Computed values

Q: What does r²SCAN give for TaNb14Al in P4/mmm?
A: The electric field gradient Vzz at Ta is 2.09 ×10²¹ V/m², the Ta-site field-gradient asymmetry parameter is 0.00, the magnitude of CQ(Ta) is 160 MHz, the frequency of the uppermost Ta NQR line is 34.4 MHz, the electric field gradient Vzz at Al is -0.07 ×10²¹ V/m² and the Al-site field-gradient asymmetry parameter is 0.00.

Task: estimate the r²SCAN result for YPd3In2 in P-3m1.
Answer: L* value 75, a* value 3, b* coordinate in CIELAB colour space 16 and C*ab 17

Task: estimate the HSE result for In2SnSiP4 in Fmm2.
Answer: theoretical Eg 0.0 eV

Q: What does r²SCAN give for Ba6NiIn2 in P21/c?
A: The atomic volume is 46 Å^3/atom.

Task: estimate the HSE result for CuAuAl2Te4 in Pmn21.
Answer: theoretical min. direct gap 1.45 eV, bandgap calculated with spin–orbit coupling (SOC) 1.30 eV and theoretical direct band gap with SOC 1.30 eV

Q: What does r²SCAN give for Ca4MgAl3 in Pbcm?
A: The density of states at the Fermi energy is 0.36 per eV per atom.

Task: estimate the HSE result for CaZrRuO6 in P-31c.
Answer: theoretical Eg 0.5 eV

Q: What does r²SCAN shifted to the HSE06 gap give for SrYAgS3 in P21/m?
A: The theoretical onset–gap separation (E_onset − E_gap) is 0.61 eV, the E_onset (direct absorption, α = 10/μm) is 3.77 eV, the α_direct at λ = 589 nm is 0.017 per μm and the ideal solar cell efficiency η (thickness L = 0.5 μm, direct absorption) is 7.5 %.